According to MACE-MPA-0+D3(BJ) (machine-learned potential), a Hf dopant on a Sn site (HfSn) in 2H-SnS2 (1/9 substitution) has a substitution energy of -3.13 eV.
At the PET-MAD-S 1.6 (machine-learned potential) level, a Sb dopant on a Mo site (SbMo) in TiNb2MoN4 (P-6m2, hexagonal) (1/4 substitution) shows a substitution energy of 4.93 eV.
At the RPBE level, a F dopant on an O site (FO) in rutile-type RuO2 (1/16 substitution) (remark: doubtful: it includes the strain energy of another functional's geometry) shows a substitution energy of -0.61 eV.
At the rVV10 level, a Zn dopant on an Al site (ZnAl) (site 4 of 4) in Al4P3Sb (R3m, rhombohedral) (1/16 substitution) (remark: doubtful: it includes the strain energy of another functional's geometry) shows a substitution energy of 0.54 eV.
According to PBEsol, a P dopant on a Te site (PTe) in rock salt SnTe (Fm-3m, cubic) (1/16 substitution) has a substitution energy of 0.86 eV.
According to PET-OMat-S (machine-learned potential), a B dopant on a Si site (BSi) in MgZnSiO4 (Imma, orthorhombic) (1/8 substitution) has a substitution energy of 2.61 eV.
According to optB88-vdW, a B dopant on a Si site (BSi) in WSiC2 (R3m, rhombohedral) (1/7 substitution) (remark: doubtful: it includes the strain energy of another functional's geometry) has a substitution energy of 1.10 eV.
According to PBE+D3, a N dopant on a P site (NP) (next to 1 Ga and 3 In) in InGaPSb (P3m1, trigonal) (1/8 substitution) (remark: doubtful: it includes the strain energy of another functional's geometry) has a substitution energy of 1.09 eV.
At the PBEsol level, a B dopant on a C site (BC) in delta-WC (-1.5% biaxial strain in the (0001) plane, 1/18 doping) shows a substitution energy of 0.88 eV.
At the r²SCAN+SOC level, an In dopant on a Zn site (InZn) in CaZn2Sb2 (P-3m1, trigonal) (1/12 substitution) (remark: doubtful: it includes the strain energy of another functional's geometry) shows a substitution energy of 0.77 eV.
According to PW91, a Pd dopant on a Pt site (PdPt) in Pt2Si3 (P6_3/mmc, hexagonal) (1/12 substitution) (remark: doubtful: it includes the strain energy of another functional's geometry) has a substitution energy of 0.56 eV.
According to PBEsol, a Ga dopant on a Si site (GaSi) (site 8 of 8) in GeSi2 (Cm, monoclinic) (1/16 substitution) has a substitution energy of 0.55 eV.
At the PBE level, Sn substituting for Ti in ZrTi2N3 (P-3m1) (1 in 8) shows a substitution energy of 6.53 eV.
At the PET-OMat-S (machine-learned potential) level, an Al dopant on a Ge site (AlGe) in GeSnO4 (Cmmm, orthorhombic) (1/4 substitution) shows a substitution energy of -1.80 eV.
At the PET-OMat-S+D3(BJ) (machine-learned potential) level, an As dopant on a S site (AsS) (next to 3 Mo) in W3MoS2Se6 (P3m1, trigonal) (1/6 substitution) shows a substitution energy of 1.65 eV.
According to r2SCAN, an O dopant on a N site (ON) in Hf3ZnN (Cmcm, orthorhombic) (1/6 substitution) has a substitution energy of -1.32 eV.